DFT results

| crystal | space group | system | functional | remark | result |
|---|---|---|---|---|---|
| TaMo6 | R-3 | (11-20) surface, 11.8 Å film | r²SCAN | - | mean distance to the nearest neighbour 2.634 Å; distance between the film's outermost nuclei 10.66 Å; shortest distance between two atoms 2.598 Å |
| WMo3S6Se2 | No. 44 | S_Se[0] defect, simulation box of 24 atoms | GFN1-xTB (tight binding) | doubtful: it relaxed to a cell whose proportions differ from the given one's by over 8% | theoretical widest gap near the Fermi level 0.762 eV; theoretical gap between filled and empty levels 0.762 eV |
| Ir3Sn4 | No. 166 | (10-11) facet, 10.7 Å slab | HSE06 | - | work function 4.3 eV |
| ScPt2Ga7 | I4/mmm | - | r²SCAN | - | lattice constant a 4.207 Å; lattice constant c 19.53 Å |